Calculated properties

compound, symmetry, system, functional, remark, result
In-Ga-O in the amorphous phase (In:Ga at. ratio 2:1), -, "O atom (neighbours Ga at 1.93 Å (which has 4 O), In at 2.11 Å (5 O), In at 2.28 Å (6 O), In at 2.44 Å (6 O)), non-defective cell, melt-quench realization 6, spectrum broadened by 1 eV, photon energies calibrated using the experimental ZnO peak", r2SCAN with a full core hole, such values missed their lab check; a learned potential made the glass, photon energy at which the O K-edge absorption cross section first reaches 0.25 Mb 532.04 eV; center of gravity of the O K-edge absorption from 528 to 548 eV 538.40 eV; location of the 1st of 2 maxima in the O K-edge absorption cross-section 533.6 eV; energy position of oxygen K-edge XANES peak 2 of 2 539.3 eV
gaseous phenol, -, "O atom (bonded to H and C), molecule in isolation", all-electron r2SCAN ΔSCF on r2SCAN+rVV10 geometries, -, O 1s core-level shift with respect to O bound to 2 H atoms in gaseous H2O -0.54 eV
c-BAs, -, substitutional lead impurity at the boron site, DFT-r2SCAN, -, "number of singly occupied orbitals in the +1 charge state 0.0; number of singly occupied orbitals in the 0 charge state 1; m_loc(Pb), q = 0, PAW-sphere projection 0.04 μ_B"
GaSb (F-43m) with Se on 3.12% of the Sb sites (5.5×10²⁰ cm⁻³), -, "periodic array of neutral dopants, at the undoped r2SCAN+rVV10 lattice, no spin-orbit coupling", LAK on r2SCAN geometries, not checked against measurements; the sampled k-points may miss some valleys, electron Fermi energy (E_F − E_c) with the donors replaced by host atoms and their electrons compensated by jellium 0.462 eV
H2O* → OH* + H* on Ir(111) at a MeCp precoverage of 1.9 nm⁻², -, A = 1.61 nm², harmonic transition-state theory on optB88-vdW//rev-vdW-DF2, the same calculation in rev-vdW-DF2 missed its lab check on clean surfaces' barriers; any barrier to entering the layer is left out, "log10 γ (reaction probability per gas-phase collision with the surface, no blocking by the layer, 300 °C) -4.6"
"α-quartz SiO2(10-10) with 7.6 vicinal silanols per nm², after adsorbing 0.8 HCl per nm²", -, 1.31 nm² cell, r2SCAN+rVV10, -, "shift of the vacuum level from the unmodified surface, relative to the potential deep in the slab 0.15 eV"
interstitial C at the Si-terminated CoSi2(111)/Ti(0001) coincidence interface, -, "0.86 nm² of interface per solute atom, supercell with 7:12 surface cells, rotation angle 10.9°, in-plane strains in Ti of -2.2% and -2.2%", DFT-r2SCAN, "not checked against measurements; an idealized interface, with no sites tried inside the Ti; the partner has distorted; it's nearly two separate defects in one place; the fracture surfaces are metastable; the host has moments that may be an artifact; the interface was relaxed in a higher electronic state; the conductor would break within itself first", "free-surface segregation energy from its most stable form, which pushes one Co off its site into an interstice, in bulk CoSi2 (negative if bound) (solute on the Ti fracture surface) -3.94 eV"
sinoite (Si2N2O), -, "substitutional phosphorus impurity at the silicon site, total magnetic moment 1 μB for q = 0 and 0 μB for q = -1", HISS, one charge is never the lowest (negative U); it has rearranged away from the named sites; one vibration describes it poorly; such values missed their lab check, "Huang–Rhys factor in charge state 0, starting from the geometry of charge state -1 45; effective phonon frequency ħΩ for charge state 0 in the 0/-1 configuration coordinate diagram 58 meV; Huang–Rhys factor in charge state -1, starting from the geometry of charge state 0 62; effective phonon frequency ħΩ for charge state -1 in the 0/-1 configuration coordinate diagram 42 meV; emission linewidth at 0 K for hole capture by the -1 charge state 0.55 eV"
"gas-phase abstraction Cu(N,N'-diisopropylacetamidinate) + NH2 → Cu(CH3CH(CH3)NC(CH2)NCH(CH3)CH3) + NH3", -, "iPr-amd: N,N'-diisopropylacetamidinate", ωB97X-D3(BJ), -, internuclear separation of the reacting C–H bond in the first reactant 1.10 Å; BO_Mayer(C–H) of the reacting bond in reactant 1 0.94; Hirshfeld charge q_Cu in reactant 1 0.36 e; q(C) at the reaction center of reactant 1 (Hirshfeld) -0.11 e
In-O bond breaking by NH3(aq) in In2O3 modeled as an In(OH)2(H2O)-OIn(OH)2(H2O) cluster, -, "with 3 extra explicit water molecules and 1 M etchant, route where the new group first attaches to the metal", ωB97M-V/SMD//B3LYP-D4, "this method missed its lab check; includes the metal's uptake of water; the metal may hold too few waters; forms with a further bridge, which can be much lower, were left out", complexation free energy at 25 °C (reactant complex minus separated reactants) -40.9 kJ mol⁻¹; G(TS1) − G(separated reactants) for In–N formation at 25 °C -22.0 kJ mol⁻¹
Zn substituting for Ru in amorphous Ru72B28, -, averaged over sites, DFT-r2SCAN, this method missed its lab check; a learned potential made the glass; other atoms move most in some hops; some hops end in hardly any well; some hops differ from the host atom's; sites were chosen for an easy hop of the host's atom, "difference in vacancy-mediated diffusion activation energy from Ru self-diffusion, taken as barrier difference less vacancy binding energy -0.63 eV"
"bare tetragonal SrTiO3(001), TiO2-ended", -, "ordered monolayer of the phosphonic acid C12H27O3P (R-PO(OH)2 → RPO3H* + H*, R = dodecyl, H* on a surface anion), 2.2 molecules per nm², 2 per cell", rev-vdW-DF2, this kind of calculation missed its lab check; such tilts were far too large, mean tilt angle θ of the tails relative to the surface normal 67.5 deg
β-Ga2O3, C2/m, "S on O's site next to a vacancy of Ga, on the Ga site with 4 O neighbours at a mean 1.84 Å and the O site with 3 Ga neighbours at a mean 1.87 Å, net spin 1 μB at charge 0 and 0 μB at charge -1", DFT-r2SCAN, the same atoms are lower as another defect; the host also self-traps holes; such values missed their lab check, emission linewidth at 0 K for hole capture by the -1 charge state 0.46 eV
hexagonal TaN, P-62m, "substitutional indium impurity at the tantalum site, lowest-energy inequivalent site, rich limits bounded by the elemental phases or spontaneous vacancy formation, competing compounds not considered", PBEsol on r2SCAN geometries, not checked against measurements; may not be converged with the cell's size, dissolution energy of In from bulk In (Ta-rich) 3.95 eV; dissolution energy of In from bulk In (N-rich) 1.26 eV
In-Ga-O in the amorphous phase (In:Ga at. ratio 1:2), -, "O atom (bonded to 3 Ga; 3.42 Å from the defect) at interstitial H (charge -1; as a hydroxyl; nearest metals Ga at 2.5 Å, In at 2.7 Å, Ga at 3.1 Å, In at 3.2 Å and Ga at 3.2 Å)", LAK on r2SCAN geometries, "such values missed their lab check; a learned potential made the glass; the structure isn't a minimum in HSE06; metals trap two of the electrons, and in HSE06 such forms are almost never as stable as charge +1; includes a lasting rearrangement of the glass", ¹⁷O QCC (C_Q) 5.50 MHz
RuH(PF3)* dissociation into RuH* and PF3* on the Al/Ru-terminated RuAl(110) surface, -, -, harmonic transition-state theory on r2SCAN+rVV10//rev-vdW-DF2, the same calculation in rev-vdW-DF2 missed its lab check on barriers; the saddle has no imaginary mode on a rigid slab; the slab's lower magnetic state isn't used, "300 °C reverse rate constant per site at unit coverages, log10(k/s⁻¹) 11.9"
amorphous In-Ga-Zn-O (In:Ga:Zn = 1:4:1), -, "In atom (neighbours O at 2.03, 2.15, 2.16, 2.18, 2.32 and 2.34 Å; nearest metal Ga at 2.97 Å; 2.87 Å from the defect) at interstitial H (charge +1; as a hydroxyl; nearest metals Ga at 2.2 Å, Zn at 2.4 Å, Ga at 2.7 Å, In at 2.8 Å and In at 2.9 Å)", DFT-r2SCAN, "not checked against measurements; a learned potential made the glass; without the cell's charged background, about 0.2 eV higher per unit of positive charge; with the core hole its sign may differ", initial-state In 1s binding energy relative to the average for indium in the defect-free film 0.02 eV; defect-induced initial-state shift in the In 1s binding energy of the same atom 0.36 eV
Ia-3 In2O3 with 4.8×10²⁰ Nb atoms/cm³ occupying 1.56% of the In positions, -, "periodic supercell, dopant charge state q = 0, site next to 6 O, undoped r2SCAN cell parameters, site point group 2, SOC not included", TASK on r2SCAN geometries, not checked against measurements, impurity potential seen by electrons 0.99 eV from E_C at a crystal momentum transfer of 0.54 Å⁻¹ (rms matrix element × V_cell) 69 eV Å³
F/Al(100) at a coverage of 9.4 atoms/nm², -, "recoil ejection of AlF from the surface, 10.63 eV of recoil energy imparted along the outward normal to the entire AlF moiety, attached via 4 Al–F bonds with its Al lying 2.09 Å beneath the topmost atom, 1.27 nm² simulation cell, 0 K, single run", r2SCAN molecular dynamics, "may be off, as the trajectory didn't conserve energy well", increase in potential energy at t = 8.11 fs 1.52 eV; increase in potential energy at t = 16.87 fs 4.14 eV; increase in potential energy at t = 27.41 fs 5.39 eV; increase in potential energy at t = 40.27 fs 5.45 eV; increase in potential energy at t = 56.7 fs 5.60 eV; increase in potential energy at t = 73.41 fs 6.35 eV
self-trapped holes (a peroxide at charge +2) in amorphous Ga-Zn oxide (Ga:Zn = 1:1), -, "sites at the valence band top, averaged", HSE06 (relaxed in HSE06), "a learned potential made the glass; not checked against measurements, and a related check on crystals missed", effective electron correlation energy (U) -0.64 eV
reactant complex of the gas-phase reaction Mo(MeCp)(CO)(NO) + Si(OH)(OSiH3)3 → MoH(OSi(OSiH3)3)(MeCp)(CO)(NO), -, singlet; second reactant: a molecular model of a lone silanol; surface modeled: silica, PBE0-D3(BJ)//ωB97X-D3(BJ), not checked against measurements, enthalpy change from the free reactants at 298 K -176.8 kJ mol⁻¹
tetragonal HfSiO4, I41/amd, "substitutional cobalt impurity at the hafnium site, charge 0, spin 5/2, about Cs symmetry, nucleus: O with 1 Si at 1.66 Å and 1 Hf at 2.15 Å, 2.78 Å from the atom with the most spin", r2SCAN on HSE06 geometries, in a test radical the isotropic part was over 25% off the all-electron value, isotropic part of the ¹⁷O hyperfine tensor -14.8 MHz; anisotropic ¹⁷O hyperfine coupling constant b (A∥ = a + 2b) -18.4 MHz
Al atom inserted into amorphous GeSe, -, Fermi energy at midgap, DD-PBE0 on r2SCAN geometries, not checked against measurements; a learned potential made the glass, ground-state charge state 1 e
H/Si(100)-(2×1) at 1 ML coverage (one H on each dimerized Si), -, "band of the C-C stretch of CH3 bonded to C (mixed with the skeletal bend at C bonded to three C and Hf; 2 modes per cell) at the reacting site after the step Si-H* + Hf(MeCp)2Me(OMe) → Si-Hf(MeCp)2(OMe)* + CH4, simulation cell of 1.2 nm²", DFT-PBEsol, "not checked against measurements; the product may have lower forms; rough, from few k-points", in-plane IR intensity per cell (x + y) 91 km/mol